Computed values

tetragonal CuAg2Pd [I4/mmm, tetragonal]
functional: TM
calculated E_gap: 0.00 eV

monoclinic ordered Mg0.5Hg0.5S [C2/m, monoclinic]
functional: B3LYP
calculated E_gap: 2.98 eV

cubic ordered Sn0.125Si0.875C [F-43m, cubic]
functional: HSE
calculated E_gap: 2.24 eV

cubic ordered MgS0.25Se0.75 [Pm-3m, cubic], at a pressure of 6 GPa
functional: HSE
calculated E_gap: 2.95 eV

monoclinic IrAg2Cu3 [P2/m, monoclinic]
functional: GGA-PBEsol
calculated E_gap: 0.00 eV

tetragonal AgCuCdSnTe4 [I-4, tetragonal]
functional: HSE
calculated E_gap: 0.58 eV

I2Br [C2]
functional: r²SCAN+D3(BJ)
calculated E_gap: 1.39 eV

rhombohedral Pb3MgPtTe5 [R3m, rhombohedral]
functional: r²SCAN
calculated E_gap: 0.00 eV